Computed values

formula, theory, minimum Na–Na interatomic distance [Å]
hcp Na, r2SCAN, 3.76